According to r2SCAN+rVV10, the band of the O-H stretch of weakly hydrogen-bonded OH bonded to Si (one mode per cell) at the reacting site before the step Al-O-H* + Hf(NMe2)4 → Al-O-Hf(NMe2)3* + HNMe2 (earlier: AlMe3 monomer binds at O-H and loses Me as CH4, then H2O replaces the grafted group's Me with OH, releasing CH4 (twice)) on (101) surface of α-cristobalite SiO2 with 4.9 Q³ silanols/nm² (computational cell 1.6 nm² in area) (remark: not checked against measurements) has an IR band intensity per simulation cell (electric field along the surface normal) of 71 km/mol.
According to rev-vdW-DF2, the band of the bend of SiH bonded to three Si (10 modes per cell) at the reacting site before the step Si-H* + MoOCl4 → Si-MoOCl3* + HCl on (2×1)-reconstructed Si(100) surface with each dimer atom capped by a single H (computational cell 1.2 nm² in area) (remark: not checked against measurements) has an IR band intensity per simulation cell (electric field along the surface normal) of 1.1 km/mol.